thermal ALD of Mo on Mo(110) from Mo(PF3)6, then CH3CH(CH3)OH, doses: 10 Pa for 2 s then 100 Pa for 10 s, with 5 s purges by a mean-field microkinetic model on rev-vdW-DF2 (worse than guessing on published processes) (remark: this model missed its lab check; no growth of Mo, with solid C favoured; that may be false, as this functional puts deposition too far uphill; not yet steady) => net areal density of Mo atoms added per cycle at 100 °C 0.00 atoms/nm²